DFT results

Calculations on a neutral H self-interstitial in cubic Ca2HN [Fd-3m] (32-atom cell, from the pure elements) with r2SCAN yield a formation energy E_f of 0.70 eV.

With PBEsol, we obtain for a neutral Pb-site vacancy in orthorhombic HfO3Pb [Ima2] (30-atom cell, from the pure elements) a formation energy E_f of 3.82 eV.